Q: What does rVV10 give for SnRu<sub>6</sub>Cr (space group P4/mmm, No. 123)?
A: The mean atomic volume is 14.7 Å3/atom.

Q: What does LDA give for AgHfSi<sub>2</sub> (space group P4/nmm, No. 129)?
A: The DOS within ~0.2 eV of E<sub>F</sub> is 0.409 states/eV per atom.

Task: estimate the r²SCAN result for AlNi<sub>4</sub>Y<sub>2</sub>Ge<sub>3</sub> (space group P-4m2, No. 115).
Answer: ΔE<sub>f</sub> -0.74 eV/atom

Q: What does vdW-DF-cx give for WSrPO<sub>2</sub> (space group P4/mmm, No. 123) (at 4 GPa)?
A: The DOS within ~0.2 eV of E<sub>F</sub> is 0.257 states/eV per atom.

Q: What does SOGGA give for Mg3Pd4Ga2 (space group P-3m1) (-2.4% biaxial strain in the (0001) plane)?
A: The DOS within ~0.2 eV of E<sub>F</sub> is 0.369 states/eV per atom and the half-trace of the in-plane stress tensor (compression negative) is -6.957 GPa.

Q: What does HLE17 give for Ga<sub>6</sub>Np (space group P4/mmm, No. 123)?
A: The magnetic moment per atom is 0.00 μB/atom.

Task: estimate the HSE12 result for kotulskite (PdTe) (shear strain of +3.38% between the [0001] and [1-100] directions).
Answer: DOS within ~0.2 eV of E<sub>F</sub> 0.332 states/eV per atom and avg. Fermi velocity v<sub>F</sub> 7.830 10⁵ m/s

Q: What does r2SCAN+rVV10 give for SiP<sub>4</sub>Se<sub>7</sub> (space group P-3m1, No. 164)?
A: The ρ is 4.704 g/cc, the mean nearest-neighbour (NN) spacing is 2.565 Å, the unit-cell parameter a is 3.655 Å, the unit-cell parameter c is 21.51 Å and the average of the 6 shortest interatomic distances from the P site is 2.614 Å.

Task: estimate the GGA-PBEsol result for InNi<sub>5</sub>P (space group P4/mmm, No. 123).
Answer: frequency of the lowest Γ-point optical mode (negative values denote imaginary frequencies) 129.8 1/cm

Q: What does LC-ωPBE give for BiAs<sub>7</sub>S<sub>12</sub> (space group Pm, No. 6)?
A: The calculated direct gap E<sub>g</sub>,dir is 5.743 eV.

Task: estimate the WC result for Bi<sub>6</sub>O<sub>8</sub>Se (space group R-3, No. 148) (remark: doubtful: it includes the strain energy of another functional's geometry).
Answer: ΔE<sub>f</sub> -1.11 eV/atom

Task: estimate the GGA-PBEsol result for RuNbSr<sub>8</sub>O<sub>12</sub> (space group R-3, No. 148).
Answer: DOS within ~0.4 eV of E<sub>F</sub> 0.172 states/eV per atom, spin polarization near E<sub>F</sub> -70.75 % and largest on-site spin moment 0.737 Bohr magnetons

Task: estimate the GGA-PBEsol result for RbCs5As2 (space group P3m1).
Answer: ΔE<sub>f</sub> -0.28 eV/atom

Task: estimate the HSE06 result for KRbSn2O3 (space group R-3m) (remark: doubtful: the k-mesh, or the interpolation on it, may be too coarse).
Answer: R at 589 nm 12.39 %, index of refraction at 589 nm 2.053 and imaginary refractive index (589 nm) 0.229

Q: What does GGA-PBEsol give for Ga<sub>4</sub>RhRu<sub>5</sub>Mn<sub>2</sub> (space group Cm, No. 8) (remark: not the ground state)?
A: The calculated band-gap energy is 0.00 eV.

Q: What does r²SCAN give for Co<sub>2</sub>Hf<sub>2</sub>SiGe<sub>3</sub> (space group Amm2, No. 38)?
A: The ρ is 9.778 g/cc, the mean nearest-neighbour (NN) spacing is 2.375 Å, the unit-cell parameter a is 4.086 Å, the unit cell dimension b is 3.796 Å, the unit-cell parameter c is 15.79 Å and the average of the 5 shortest interatomic distances from the Co site is 2.273 Å.